Calculated properties

formula	symmetry	method	mean Bader basin volume (Rb) [Å³]	mean Bader basin volume (Pb) [Å³]	mean Bader basin volume (I) [Å³]	mean Bader basin volume (F) [Å³]
PbRb2I2F2	I4/mmm	r2SCAN+rVV10	27.5	22.8	52.5	17.5